DFT results

compound  space group  case  theory  remark  result
ZnSb2O6  P42/mnm  temperature: 300, grain: 50  PBEsol  -  maximum directional κ<sub>lat</sub> at T = 300 K from the phonon BTE with PBEsol force constants 16.42 W m⁻¹ K⁻¹; average lattice thermal conductivity of the isotopically pure crystal at 300 K (BTE, PBEsol) 16.23 W m⁻¹ K⁻¹; relative contribution of four-phonon processes to the scattering of heat-carrying modes at 300 K, from the Boltzmann transport equation with the PBEsol functional 6.6 %; MFP above which phonons contribute half of κ<sub>L</sub> at 300 K from the Boltzmann transport equation with PBEsol 53.8 nm; a-axis lattice thermal conductivity at 300 K (BTE, PBEsol) 15.66 W m⁻¹ K⁻¹; BTE-calculated LTC parallel to the b axis at 300 K using the PBEsol functional 15.66 W m⁻¹ K⁻¹
Mg<sub>2</sub>NiTa<sub>2</sub>O<sub>8</sub>  C2/c, No. 15  -  r²SCAN+U  without scattering by spins  κ<sub>L</sub> along a at 300 K (BTE, r2SCAN+U) 4.98 W m⁻¹ K⁻¹; κ<sub>lat</sub>,b (300 K, BTE, r²SCAN+U) 5.23 W m⁻¹ K⁻¹; r²SCAN+U Boltzmann transport lattice thermal conductivity κ<sub>lat</sub> along [001] at 300 K 6.81 W m⁻¹ K⁻¹; lattice thermal conductivity along the most conductive direction at 300 K (BTE, r2SCAN+U) 6.97 W m⁻¹ K⁻¹; κ<sub>l</sub>,avg (300 K, isotopically pure, BTE, r²SCAN+U) 5.70 W m⁻¹ K⁻¹
Hf<sub>2</sub>ZrGeO<sub>8</sub>  I-42m, No. 121  -  r²SCAN  -  static ε<sub>r</sub> 23.3
ScAl<sub>2</sub>Ge  I4/mmm, No. 139  -  linear response in PBEsol  -  λ 0.27
thortveitite-type Cd2As2O7  C2/m  -  HSE06  -  calculated lowest direct bandgap 4.20 eV; volumetric mass density 5.30 g cm⁻³; E<sub>compound</sub> − E<sub>competing</sub> phases -5 meV/atom
ordered SiTe<sub>0.5</sub>Se<sub>0.5</sub>  Pm, No. 6  -  r²SCAN+rVV10  -  visible light transmittance of a film 10 nm thick 14 %; plasmonic quality factor −ε<sub>1</sub>/ε<sub>2</sub> at 633 nm 0.00; reflectance R at λ = 633 nm 55 %; absolute reflectance anisotropy between polarizations at 633 nm 8 points; imaginary part of the interband dielectric function averaged over 800–2500 nm 11.4; spectrally averaged (700–1350 nm) volume-normalised absorption of a small nanosphere in water 2.2 μm² per μm³
Li<sub>3</sub>Sn<sub>4</sub>Se<sub>8</sub>  R-3m, No. 166  -  r²SCAN+rVV10  -  volumetric mass density 5.41 g cm⁻³; E<sub>compound</sub> − E<sub>competing</sub> phases 32 meV/atom; crystal binding energy relative to isolated atoms 3.41 eV/atom; density of states at the Fermi energy 0.29 per eV per atom
CdBeSi<sub>2</sub>N<sub>4</sub>  I-4, No. 82  -  HSE06  -  calculated E<sub>g</sub> 4.40 eV